First-principles data

a (001)-oriented ferroelectric PbTiO₃ film (P4mm) sandwiched between short-circuited nickel-terminated NiAl(001) electrodes (16 cation planes thick, ending in TiO2 below and PbO above, CsCl-type NiAl strained to fit the film, abrupt single-domain model, at the bottom electrode) was studied in PBEsol with a finer k-mesh on r2SCAN+rVV10 geometries (remark: the same calculation in r2SCAN+rVV10 missed its lab check; carriers spilled into the film in r2SCAN+rVV10, so barriers and fields reflect a pinned band edge, not the interface; includes any change in the interface's bonding), where its change in the electron barrier on polarization switching (pointing away from the electrode minus toward it) equals 1.23 eV.

Within TASK on r2SCAN+rVV10 geometries, a shorted capacitor of polar (Pca21) Hf0.5Zr0.5O2 (001) between RuAl(110) electrodes (8 cation planes thick, ordered alloy, CsCl-type RuAl strained to fit the film, abrupt single-domain model, polarization counted from cubic fluorite, with 1 O added for each outermost cation at its top interface, at the bottom electrode) (remark: the same calculation in r2SCAN+rVV10 missed its lab check; an electrode reconstructed; includes any change in the interface's bonding) is found to have a change in the electron barrier on polarization switching (pointing away from the electrode minus toward it) of -0.16 eV.

Within RPBE on r2SCAN+rVV10 geometries, the short-circuited TiC(111)/wz-Zn₀.₆₇Mg₀.₃₃O(0001)/TiC(111) heterostructure with each electrode terminated by its Ti plane (8 cation planes thick, ordered alloy with zigzag chains of the rarer cation, rock-salt TiC strained to fit the film, single domain) (remark: the same calculation in r2SCAN+rVV10 missed its lab check; the electrode is strained by up to 6.1%; an interface reacted; carriers spilled into the film in r2SCAN+rVV10, so barriers and fields reflect a pinned band edge, not the interface; includes any change in the interface's bonding) is found to have a change in the electron barrier on polarization switching (pointing away from the electrode minus toward it) of -1.05 eV.

Within PBEsol on r2SCAN+rVV10 geometries, a polar Pca2_1 Hf₀.₅Zr₀.₅O₂(001) slab between the Ti faces of two TiN(111) electrodes shorted together (8 cation planes thick, ordered alloy, rock-salt TiN strained to fit the film, abrupt single-domain model, polarization counted from cubic fluorite, with 1/2 F added for each outermost cation at its top interface, at the top electrode) (remark: the same calculation in r2SCAN+rVV10 missed its lab check; sensitive to spin; includes any change in the interface's bonding) is found to have a change in the electron barrier on polarization switching (pointing away from the electrode minus toward it) of -0.12 eV.

Within spin-polarized r2SCAN+rVV10 on geometries relaxed without spin, a polar Pca2_1 ZrO₂(001) slab between the Ti faces of two TiN(111) electrodes shorted together (8 cation planes thick, rock-salt TiN strained to fit the film, abrupt single-domain model, polarization counted from cubic fluorite, with 1 O removed for each outermost cation at its top interface, at the top electrode) (remark: the same calculation in r2SCAN+rVV10 missed its lab check; a band edge is near the Fermi level in r2SCAN+rVV10, so carriers may spill into the film; electrons in the film probably pin an interface's barrier; includes any change in the interface's bonding) is found to have a change in the electron barrier on polarization switching (pointing away from the electrode minus toward it) of 0.94 eV.

(0001)-oriented wurtzite Al₀.₆₇Sc₀.₃₃N between shorted (111)-oriented platinum electrodes (8 cation planes thick, ordered alloy with zigzag chains of the rarer cation, fcc Pt strained to fit the film, single domain, with In in place of all the outermost cations at its top interface, at the top electrode) was studied in LDA on r2SCAN+rVV10 geometries (remark: the same calculation in r2SCAN+rVV10 missed its lab check; a band edge is near the Fermi level in r2SCAN+rVV10, so carriers may spill into the film; an interface reacted; includes any change in the interface's bonding), where its change in the electron barrier on polarization switching (pointing away from the electrode minus toward it) equals -0.78 eV.

(0001)-oriented wurtzite Al₀.₆₇Sc₀.₃₃N between shorted (110)-oriented molybdenum electrodes (8 cation planes thick, ordered alloy with zigzag chains of the rarer cation, bcc Mo strained to fit the film, abrupt single-domain model, with 1/3 N added for each outermost cation at its top interface, at the top electrode) was studied in PBEsol on r2SCAN+rVV10 geometries (remark: the same calculation in r2SCAN+rVV10 missed its lab check; an electrode reconstructed; includes any change in the interface's bonding), where its change in the electron barrier on polarization switching (pointing away from the electrode minus toward it) equals -0.38 eV.

Within PBEsol on r2SCAN+rVV10 geometries, a shorted metal-ferroelectric-metal structure of Pca2_1 HfO₂(001) with Mo(110) as top and bottom electrodes (8 cation planes thick, bcc Mo strained to fit the film, abrupt single-domain model, polarization counted from cubic fluorite, with 1/2 O added for each outermost cation at its top interface, at the top electrode) (remark: the same calculation in r2SCAN+rVV10 missed its lab check; includes any change in the interface's bonding) is found to have a change in the electron barrier on polarization switching (pointing away from the electrode minus toward it) of 0.07 eV.